Computed values

* amorphous indium-gallium oxide (1:1 In:Ga), O atom (bonded to 2 In and 1 Ga; 2.70 Å from the defect) at an O vacancy holding one H (charge +1; as H on metal; the missing O was bonded to 1 In and 2 Ga; nearest metals Ga at 1.9 Å, In at 2.3 Å, Ga at 2.8 Å, In at 3.5 Å and In at 3.6 Å): r2SCAN (remark: such values missed their lab check; a learned potential made the glass) ¹⁷O quadrupole coupling constant (C_Q) 5.80 MHz, EFG asymmetry parameter η 0.66
* c-diindium trioxide, complex formed by a Ga atom occupying an In lattice site and a Ga atom occupying an In lattice site, ground-state configuration in each charge state: HSE06 (remark: the supercell may bias an open shell's anisotropy; not checked against measurements) biaxial strain coefficient of the defect formation energy ((001) plane, tensile positive), lowest value over all orientations, charge state +1, Fermi energy at the valence-band edge 128 meV/%, max. slope of formation energy vs. (001) biaxial tensile strain across orientational variants of the defect, q = +1, EF = VBM 183 meV/%, strain derivative of the defect formation energy for uniaxial stress along [110] (tensile strain positive), charge state +1, EF at the VBM, minimum over defect orientations 38 meV/%, strain coefficient of the formation energy (tension positive) for uniaxial loading along [110] with free lateral relaxation, most positive over orientations, charge +1, Fermi level at EV 76 meV/%
* atomic F adsorbed on Ru/Si-terminated CsCl-type RuSi(110) precovered with 10.3 F per nm², surface cell area 0.97 nm²: rev-vdW-DF2 (remark: the surface itself rearranges; the layer rearranges into a lower form than its reference; an adsorbed state may be short-lived; the search may have missed a lower arrangement of the layer; may include a further rebuilding of the surface; the layer is metastable) minimum adsorbate–surface F–Si distance 1.60 Å
* reaction Al(CH3CH(CH2)CH3)Cl* → Al(CH3CH(CH2)CH3)* + Cl* on Al/Cu-terminated η2-CuAl(001) (axes b < c < a): optB88-vdW//rev-vdW-DF2 (remark: this method puts whole depositions too far uphill) ΔrE for separately adsorbed species 0.08 eV
* a 3-atom Ru cluster on α-cristobalite SiO2(101) with 2.4 OSiMe3 and 2.4 OH per nm², unreacted with the surface: PBEsol (remark: the same calculation in r2SCAN+rVV10 missed its lab check; may include a change of the surface itself; an atom lies within the surface; rests on an intact structure that is metastable against reacting with the surface; the flat form isn't level) energy of the non-flat (heaped or upright) geometry referenced to the flat-lying geometry 0.03 eV
* rutile germanium(IV) oxide (P42/mnm, #136), complex formed by a N atom occupying an O lattice site and a F atom occupying an O lattice site, charge +1, spin 1/2, about C2v symmetry, nucleus: Ge with 5 O at 1.86 to 1.88 Å and 1 N at 1.97 Å, 1.97 Å from the atom with the most spin: r2SCAN on HSE06 geometries (remark: the isotropic part lacks core polarization) a_iso(⁷³Ge) 12.0 MHz, anisotropic ⁷³Ge hyperfine coupling constant b (A∥ = a + 2b) 0.47 MHz
* 5-fold site on the CrF3(01-12) surface, reaction Cr* + 3 F* + 2 Ga(NMe2)3(g) → Cr vacancy + CrF(NMe2)2(g) + 2 GaF(NMe2)2(g) at a top Cr atom (originally bonded to 5 F), 1.27 nm² surface cell: r2SCAN+rVV10 (remark: this method missed its lab check on which materials etch; includes a rearrangement of the surface) overall ΔE per removed atom 5.66 eV
* zinc-blende CdTe (F-43m), Ru on Cd's site, charge +2, atom: Te with 1 Ru at 2.55 Å and 3 Cd at 2.98 Å, 2.6 Å from the defect: r2SCAN net Bader charge on Te in the ground state -0.35 e, Δq_Bader(Te) relative to the pristine bulk 0.25 e
* 4H-carborundum, complex formed by a C vacancy and a Mg atom occupying a Si lattice site, 4H polytype, charge 0, on the C site with 4 Si at 1.88 to 1.90 Å and the Si site with 4 C at 1.88 to 1.89 Å, atom: Si with 3 C at 1.85 to 1.86 Å, 2.0 Å from the defect: r2SCAN ΔSCF (remark: such values missed their lab check; the frozen core may make Si's shifts 10 to 20% too large) ΔEB(Si 2p) relative to the same site in the perfect lattice 0.25 eV, Si 2p binding energy minus its site-averaged value in the defect-free lattice 0.23 eV, Si 2p BE shift due to initial-state effects, relative to the same lattice site in the pristine bulk 0.73 eV, final-state contribution to the Si 2p core-level shift relative to the same site in the perfect crystal -0.48 eV
* H interstitial in amorphous In-Ga-Sn-Zn-O with atomic ratio In:Ga:Sn:Zn = 2:1:1:2, sample #3, 145 atoms: r2SCAN (remark: a learned potential made the glass; not checked against measurements) E_mean over all O sites − E_min (lowest found), charge state +1 0.65 eV, std. dev. of E over all O sites, charge state +1 0.33 eV
* amorphous indium-zinc oxide (1:3 In:Zn), O atom (bonded to 3 In; to 3 In and 1 Zn without the defect; 1.98 Å from the defect) at interstitial H (charge -1; as a hydroxyl; nearest metals In at 2.4 Å, In at 2.5 Å, Zn at 2.6 Å, Zn at 2.8 Å and In at 3.0 Å): r2SCAN (remark: not checked against measurements; a learned potential made the glass; it may ionize in a larger cell; metals trap two of the electrons, and in HSE06 such forms are almost never as stable as charge +1; without the cell's charged background, about 0.2 eV higher per unit of positive charge; with the core hole its sign may differ) initial-state chemical shift of the O 1s binding energy from its mean in the defect-free film -0.36 eV, defect-induced initial-state shift in the O 1s binding energy of the same atom 0.11 eV
* β-Ga2O3 (C2/m), Nb on Ga's site, octahedral Ga site, charge +1, 1 unpaired electron, no free-carrier scattering, 1e20 defects/cm³, axes b < c < a: r2SCAN + T-matrix and Boltzmann transport (remark: this method missed its lab check on dopants that give free carriers; the defect's scattering is probably a little low; leaves out scattering by the defect's spin or reorientation) lattice contribution to the thermal conductivity parallel to a at 300 K 13.2 W m⁻¹ K⁻¹, κL along b at 300 K 20.9 W m⁻¹ K⁻¹, lattice thermal conductivity perpendicular to the ab plane at 300 K 16.9 W m⁻¹ K⁻¹
* GaN in the flat-layer P6_3/mmc-type hexagonal structure (planarity imposed), with Mg on 16.7% and Ge on 16.7% of cation sites, relaxed lattice parameters and positions (zero stress), one Ga32Mg8Ge8N48 SQS, no configurational averaging: r2SCAN+rVV10 average effective coordination number of N 3.8, mean bond length of nitrogen atoms 1.963 Å
* Si3H8* → SiH3SiH2* + SiH3* on Si-terminated NbSi2(10-12) with 7.8 CH3 nm⁻² preadsorbed, surface cell area 1.53 nm²: RPBE//rev-vdW-DF2 (remark: the surface itself rearranges; it may split as it lands; the saddle has no imaginary mode on a rigid slab; the layer rearranges into a higher form than its reference, and a lower one may exist; may include a further rebuilding of the surface; further bonds break past the saddle; the reactant is unbound in this method, so this means little) reaction barrier measured from the adsorbed reactant 2.08 eV
* m-ZrO2(-111)-supported Rh_5 cluster (bare support), minimum-energy configuration found, non-reacted with the surface: PBEsol (remark: the same calculation in r2SCAN+rVV10 missed its lab check; rests on an intact structure that is metastable against reacting with the surface) Eb = [n E_adatom/slab − E_cluster/slab − (n − 1) E_slab]/n 1.36 eV, E_(N−1) + E1 − EN (adsorbed clusters and isolated adatom) 1.96 eV
* wurtzite GaN (P63mc), Ru on Ga's site, charge +2, spin 1/2, about Cs symmetry, nucleus: Ga with 4 N at 1.92 to 2.07 Å, 3.19 Å from the atom with the most spin: DD-PBE0 on HSE06 geometries (remark: the isotropic part lacks core polarization) A_iso(⁶⁹Ga) 38.0 MHz, dipolar hyperfine coupling T(⁶⁹Ga) (A∥ = A_iso + 2T) 7.76 MHz
* O dangling bond (backed by one Si) with added F near the interface of SiO2 on Si0.75Ge0.25(001) strained to Si, 5.4 angstroms inside the SiO2 (amorphous) from interface 1: HSE06 (remark: one site in one model; the site was built around H, so may be tight; a lower structure may be missing; the passivant doesn't stay bonded at the defect; the defect moves or rebonds away from this site; not checked against measurements) binding energy of F relative to a free F atom (positive if bound), charge state -1 before and after binding 2.34 eV, binding energy with respect to free atomic fluorine (positive if favorable) for a Fermi level at the Si0.75Ge0.25 valence band edge 2.34 eV, F binding energy Eb (free-atom reference, positive if bound, EF at Si0.75Ge0.25 midgap) 2.34 eV, energy cost of removing the bound F as a free atom with EF at the conduction band edge of Si0.75Ge0.25 2.34 eV
* Mo3Al (Pm-3n), Cr3Si-type structure, in tension along [100], other stresses relaxed: r2SCAN (remark: past the first instability in r2SCAN) spacing of the Mo-Mo neighbours stretched most by the load at 35% strain in tension 3.338 Å
* clean InP(110) slab, C atom (bonded to 3 H and N; one of 6 alike) of intact adsorbed HfCp(NMe2)3, surface concentration Γ = 0.68 nm⁻²: HSE06 ΔSCF on r2SCAN+rVV10 geometries (remark: not checked against measurements) ΔBE(C 1s) vs. C bonded to 3 H and 1 N in HfCp(NMe2)3(g) 0.35 eV
* Si2H6* → 2 SiH3* on Cl-precovered, Si-terminated CoSi2(111) (9.9 Cl nm⁻²), surface cell area 1.12 nm²: harmonic transition-state theory on RPBE//rev-vdW-DF2 (remark: the surface itself rearranges; the layer has a lower arrangement that the search missed; the layer rearranges into a higher form than its reference, and a lower one may exist; may include a further rebuilding of the surface; no saddle, and the path may rise further; the reactant is unbound in this method, so this means little) log10 of the forward rate constant in s⁻¹ at 200 °C -38.1, log10 of the forward rate constant in s⁻¹ at 300 °C -29.1, log10 of the forward rate constant in s⁻¹ at 400 °C -22.8
* amorphous gallium-zinc oxide (5:1 Ga:Zn), Ga atom (bonded to 5 O; 3.95 Å from the defect) at an O vacancy with one H 2.2 Å away (charge -1; as H on metal; the missing O was bonded to 2 Ga and 1 Zn; the metals nearest to the vacant site are Ga at 1.6 Å, Ga at 1.7 Å, Zn at 2.4 Å, Ga at 3.0 Å and Ga at 3.1 Å): LAK on r2SCAN geometries (remark: such values missed their lab check; a learned potential made the glass; metals trap two of the electrons) NQCC C_Q for Ga-71 -20.8 MHz
* silicon dangling bond back-bonded to three O atoms with an F atom added, near the interface of SiO2 on silicon(001) (model 2), 2.6 angstroms inside the SiO2 (amorphous) from interface 1: HISS (remark: one site in one model; the site was built around H, so may be tight; a lower structure may be missing; not checked against measurements) reaction energy ΔE for passivation with a reservoir of F2 molecules (Fermi level in the middle of the silicon band gap, negative when exothermic) -6.48 eV, HF passivation energy E_pass with 1/2 H2 evolved (EF = Ev + Eg/2 of Si, exothermic if negative) -3.44 eV
* otherwise H-saturated Si(001)(2×1) containing rebonded SB steps, reaction SiH3Cl(g) → SiH2Cl* + H* (dissociative adsorption) at the two atoms of the upper terrace's last dimer (bare Si and bare Si), 4.73 nm² surface cell: RPBE//r2SCAN+rVV10 (remark: not checked against measurements) energy of adsorption before reaction, with negative values for bound states 0.20 eV, reaction energy from separated reactants to product -1.74 eV
* alpha-aluminum(III) oxide (R-3c, #167), Si atom occupying an Al lattice site, spin magnetic moments of 0 and 1 μB in charge states -1 and -2, respectively: HSE06 (remark: it has rearranged away from the named sites; from an extrapolated curve; such values missed their lab check) energy released on relaxing charge state -2 from the equilibrium geometry of charge state -1 to its own 2.73 eV, mean number of phonons emitted (Huang–Rhys factor) on relaxing in charge state -2 from the charge -1 geometry 62